At the DFT-HSE06 level, a tantalum-for-tungsten substitution (site 1 of 2) in MoW$_3$S$_8$ (No. 187) (Ta doping level: 16.7%) (remark: doubtful: the moment doesn't fit the electron count, so bands are partly filled on this k-mesh) shows a calculated E$_{LUMO}$ − E$_{HOMO}$ of 0.000 eV, a M$_{tot}$ per cell of 0.873 μ_B and a largest on-site spin moment of 0.523 μ_B.

At the r2SCAN+rVV10 level, Nb$_2$MgSr$_3$O$_9$ (No. 164) shows a V/N of 12.7 Å^3/atom.

According to optB88-vdW, a silicon-for-nitrogen substitution in AlScN$_2$ (No. 166) (Si doping level: 7.14%) has a calculated largest spacing between adjacent energy levels near the Fermi level of 0.291 eV and a calculated E$_{LUMO}$ − E$_{HOMO}$ of 0.000 eV.

According to DFT-PBEsol, a (100) film of BaSi (about 8 Å thick, with Ca for the outermost Ba) has an electron work function of 3.56 eV.

At the DFT-r2SCAN level, a neutral aluminum vacancy in Al$_2$Ga$_5$Sb$_7$ (No. 44) (28-atom supercell) (remark: doubtful: the moment doesn't fit the electron count, so bands are partly filled on this k-mesh) shows a M$_{tot}$ per cell of 0.781 μ_B and a largest on-site spin moment of 0.105 μ_B.

At the DFT-r2SCAN level, a fluorine-for-oxygen substitution (next to 2 Ta and 1 Y) in Ta$_2$ScYO$_8$ (No. 3) (F doping level: 6.25%) shows a M$_{tot}$ per cell of 1 μ_B.

According to DFT-r2SCAN, NbW$_2$VO$_8$ (No. 47) (remark: doubtful) has a V/N of 11.0 Å^3/atom.

According to PBE+D3(BJ), InAl$_2$GaO$_6$ (No. 8) (remark: doubtful: it includes the strain energy of another functional's geometry) has an enthalpy of mixing ΔH$_{mix}$ from the Cm end members GaAl$_3$O$_6$ and GaIn$_3$O$_6$ of 60.44 meV/atom.

At the PET-OMat-S (machine-learned potential) level, Ni3RhCu2Al2 (Fmm2) shows an E$_f$ of -0.27 eV atom⁻¹.

According to EAM (force field), Au$_3$Pt$_5$ (No. 139) has a V/N of 16.6 Å^3/atom.

At the DFT-PBEsol level, a neutral tin vacancy in α-SnO (32-atom supercell) shows an average DOS within approximately ±0.4 eV of the Fermi level of 0.123 states/eV per atom.

At the DFT-r2SCAN level, a neutral C interstitial in Sn4C3Ge (R3m) (32-atom cell) shows an average DOS within approximately ±0.4 eV of the Fermi level of 0.144 states/eV per atom.

At the MACE-MPA-0+D3(BJ) (machine-learned potential) level, a lithium-for-magnesium substitution (site 2 of 2) in Mg$_4$GeSnO$_8$ (No. 156) (1 in every 8 substituted) shows a ΔE$_{sub}$ of 3.26 eV.

According to DFT-PBE, the (100) surface of WTiO4 (Cmmm) (10.0 Å film) has a specific surface energy of 0.95 J m-2.

According to DFT-PBEsol, the MoWC$_2$(11-20) surface (No. 187) (film thickness 7.2 Å) has a specific surface energy of 3.95 J m-2.

According to DFT-PBEsol, the AlSc$_3$N$_4$(100) surface (No. 139) (film thickness 6.6 Å) has a mean nearest-neighbour distance of 2.108 Å, a slab thickness d between the centres of the outermost atoms of 4.395 Å and a min. internuclear distance of 1.992 Å.